Computed values

DFT (r2SCAN) run on RbSb2(PO4)(SO4)2 [P-1, No. 2] finished: S–O nearest-neighbor distance = 1.45 Å, P–O nearest-neighbor distance = 1.52 Å, Sb–O nearest-neighbor distance = 2.02 Å, Rb–O nearest-neighbor distance = 2.89 Å
r2SCAN+rVV10 run on C11H16ClNO2 [P-1, No. 2] finished: average electron effective mass = 38.00 m0
r2SCAN+rVV10 run on CsSi3As3 [Pbam, No. 55] finished: Si–As nearest-neighbor distance = 2.33 Å, minimum Si–Si interatomic distance = 2.33 Å, Cs–As nearest-neighbor distance = 3.66 Å
DFT (r2SCAN) run on LaSc2Zn6 [P6/mmm, No. 191] finished: ε2 at 3 eV excluding the intraband (Drude) term = 11, ε2 at 5 eV excluding the intraband (Drude) term = 9.2